MgF2 [Pbcn]; r2SCAN; electron effective mass along the c axis 0.53 m₀; electron effective mass along the b axis 0.54 m₀; me*[100] 0.55 m₀